{"compound": "CsCl-type LaAg", "space_group": "Pm-3m, cubic", "method": "r²SCAN", "ρ_calc [g/cc]": 7.37, "decomposition energy ΔE_d (compound minus competing phases) [meV atom⁻¹]": 8, "cohesive energy [eV/atom]": 3.66, "DOS at the Fermi level [per eV per atom]": 0.75}
{"compound": "Ag3MnV2O8", "space_group": "P-1, triclinic", "method": "r2SCAN+U", "ρ_calc [g/cc]": 5.58, "decomposition energy ΔE_d (compound minus competing phases) [meV atom⁻¹]": 1}
{"compound": "K3Y(BO3)2", "space_group": "Pnnm", "method": "r²SCAN", "ρ_calc [g/cc]": 3.05, "decomposition energy ΔE_d (compound minus competing phases) [meV atom⁻¹]": -44, "cohesive energy [eV/atom]": 5.71}
{"compound": "As2I4 (arsenic diiodide)", "space_group": "P-1, triclinic", "method": "r²SCAN", "ρ_calc [g/cc]": 4.35, "decomposition energy ΔE_d (compound minus competing phases) [meV atom⁻¹]": 6, "cohesive energy [eV/atom]": 1.97}
{"compound": "Cs2VF6", "space_group": "P6_3mc, hexagonal", "method": "r2SCAN+rVV10", "ρ_calc [g/cc]": 4.33, "decomposition energy ΔE_d (compound minus competing phases) [meV atom⁻¹]": 5, "cohesive energy [eV/atom]": 4.60}
{"compound": "cubic chromium(III) nitride", "method": "r²SCAN", "ρ_calc [g/cc]": 6.12, "decomposition energy ΔE_d (compound minus competing phases) [meV atom⁻¹]": 32, "cohesive energy [eV/atom]": 4.97, "DOS at the Fermi level [per eV per atom]": 0.03, "lab value": "density = 6.14 g/cm³ (cubic, theoretical), cohesive energy = 5.14 eV per atom (NaCl type)"}
{"compound": "Rb2LiGaF6", "space_group": "P-3m1, trigonal", "method": "r²SCAN", "ρ_calc [g/cc]": 4.00, "decomposition energy ΔE_d (compound minus competing phases) [meV atom⁻¹]": 30, "cohesive energy [eV/atom]": 4.19}
{"compound": "Ca3SiH2", "space_group": "Cmcm, orthorhombic", "method": "r2SCAN+rVV10", "ρ_calc [g/cc]": 2.08, "decomposition energy ΔE_d (compound minus competing phases) [meV atom⁻¹]": 27, "cohesive energy [eV/atom]": 3.29}